Calculated properties

formula; space group; case; method; remark; result
alpha-GaN; -; Al–Sc defect pair (Al_Ga–Sc_Ga), charge 0, atom: Sc with 4 N at 2.06 to 2.07 Å, part of the defect; HSE06 ΔSCF on r2SCAN geometries; such values missed their lab check, which had only other elements; core-level Sc 2p binding-energy shift (relative to Sc on Ga's site at charge 0) 0.03 eV
4H-SiC; -; defect pair of a Sc substitutional on Si and a vanadium substitutional on Si, 4H polytype, charge 0, on the Si site with 4 C at 1.88 to 1.89 Å and the Si site with 4 C at 1.89 to 1.90 Å, atom: Sc with 4 C at 2.10 to 2.15 Å, part of the defect; HSE06 ΔSCF on r2SCAN geometries; such values missed their lab check, which had only other elements; core-level Sc 2p binding-energy shift (relative to Sc on Si's site at charge -1) 0.67 eV
cubic Sc2O3; Ia-3; vacancy of O next to a vacancy of Sc, charge -3, on the Sc site with 6 O at 2.12 Å, atom: Sc with 5 O at 2.06 to 2.22 Å, 2.1 Å from the defect; r2SCAN ΔSCF; such values missed their lab check, which had only other elements; "core-level Sc 2p binding-energy shift (relative to the same site in the perfect crystal) -2.38 eV; core-level Sc 2p binding-energy shift (relative to the mean over Sc's sites in the perfect crystal) -2.41 eV; initial-state part of the Sc 2p shift (relative to the same site in the perfect crystal) -1.24 eV; final-state (screening) part of the Sc 2p shift (relative to the same site in the perfect crystal) -1.14 eV"